| compound | system | theory | remark | solute-induced increase in specific grain boundary resistance [fΩ m²] | area-specific resistance [fΩ m²] | mean electron reflection probability [%] | ballistic Landauer conductance per unit area [×10¹⁵ S/m²] |
|---|---|---|---|---|---|---|---|
| Ag at the Σ11 STGB (boundary plane (113), tilt axis [1-10]) in fcc Cu | solute in place of Cu, solute density per area 1.18 nm⁻² | PBEsol + Landauer transport | the same calculation in r2SCAN missed its lab check on pure metals' clean boundaries; may not be converged | 0.0032 | 0.0683 | 7.21 | 1.054 |
| Mn at the symmetric Σ3 (111)[1-10] tilt GB in body-centered cubic Mo | solute in place of Mo, solute density per area 5.82 nm⁻² | LDA + Landauer transport | the same calculation in r2SCAN missed its lab check on pure metals' clean boundaries; the functionals differ widely on the added resistance; what a magnetic solute adds depends strongly on the functional; the functionals differ on the solute's moment; may not be converged; its magnetic state is unsure | 0.332 | 1.09 | 58.0 | 0.5320 |